## Y₆SnTe₃S₂ (C2/m, No. 12)
r2SCAN+rVV10 results
mean imaginary dielectric constant ε₂ due to interband transitions at wavelengths of 800 to 2500 nm: 11

## ScTiRu₂ (P4/mmm, No. 123)
r²SCAN results
mean imaginary dielectric constant ε₂ due to interband transitions at wavelengths of 800 to 2500 nm: 10

## Hf₅SnGe₂ (I4/mcm, No. 140)
r²SCAN results
mean imaginary dielectric constant ε₂ due to interband transitions at wavelengths of 800 to 2500 nm: 29

## Hf2VAl (P4/mmm)
r²SCAN results
mean imaginary dielectric constant ε₂ due to interband transitions at wavelengths of 800 to 2500 nm: 26

## BaRh₂AsP (I4mm, No. 107)
r²SCAN results
mean imaginary dielectric constant ε₂ due to interband transitions at wavelengths of 800 to 2500 nm: 16

## Ni₄IrPt₅ (P4/mmm, No. 123)
r²SCAN results
mean imaginary dielectric constant ε₂ due to interband transitions at wavelengths of 800 to 2500 nm: 62

## FeZn (Pmma, No. 51)
r²SCAN results
mean imaginary dielectric constant ε₂ due to interband transitions at wavelengths of 800 to 2500 nm: 35

## ScNiAl₃ (Pnma, No. 62)
r²SCAN results
mean imaginary dielectric constant ε₂ due to interband transitions at wavelengths of 800 to 2500 nm: 36

## Sc₄Rh₂ZnGa (R3̄m, No. 166)
r²SCAN results
mean imaginary dielectric constant ε₂ due to interband transitions at wavelengths of 800 to 2500 nm: 29

## Ti₃Pd₄Zn₂ (C2/m, No. 12)
r²SCAN results
mean imaginary dielectric constant ε₂ due to interband transitions at wavelengths of 800 to 2500 nm: 38

## Pd₅Bi₂ (Cccm, No. 66)
r²SCAN results
mean imaginary dielectric constant ε₂ due to interband transitions at wavelengths of 800 to 2500 nm: 46

## CeTcIrSi2 (I-4m2)
r²SCAN results
mean imaginary dielectric constant ε₂ due to interband transitions at wavelengths of 800 to 2500 nm: 35

## BaIrGe2 (Cmcm)
r²SCAN results
mean imaginary dielectric constant ε₂ due to interband transitions at wavelengths of 800 to 2500 nm: 24

## ThMn2Si2 (I4/mmm)
r²SCAN results
mean imaginary dielectric constant ε₂ due to interband transitions at wavelengths of 800 to 2500 nm: 29

## CoNiPt (Imm2)
r²SCAN results
mean imaginary dielectric constant ε₂ due to interband transitions at wavelengths of 800 to 2500 nm: 55

## SrCaAu (I4mm)
r²SCAN results
mean imaginary dielectric constant ε₂ due to interband transitions at wavelengths of 800 to 2500 nm: 18